DFT results

Task: estimate the r2SCAN molecular dynamics result for one impact of a neutral 15 eV He atom on clean W(100) (incident along the normal, on a line that passes 1.46 Å from W at the top and 1.59 Å from W at the top, slab at 0 K) (remark: one trajectory, not a mean).
Answer: greatest depth of the He (below the host's highest atom, negative above it) 1.97 Å, closest approach of the projectile to any W atom 1.21 Å and greatest recoil energy of any of the slab's W atoms 1.54 eV